With HSE12, we obtain for HfTiAsSb in P3m1 (P3m1 order with 12% unlike pairs) (remark: doubtful: it includes the strain energy of another functional's geometry) an energy relative to the P63mc ordering of -50.75 meV per atom. With PBEsol+D3(BJ), we obtain for trigonal Al2GaSb3 in No. 156 (P3m1 chemical order, 17% hetero-pairs) (remark: doubtful: it includes the strain energy of another functional's geometry) an energy relative to the P63mc ordering of -1.170 meV per atom. With rev-vdW-DF2, we obtain for trigonal Ga2STe in No. 156 (P3m1 chemical order, 17% hetero-pairs) an energy relative to the P63mc ordering of 0.222 meV per atom. Calculations on hexagonal Ga2SeTe in No. 187 with HSE06+D3 yield an energy relative to the P63mc ordering of -0.122 meV per atom.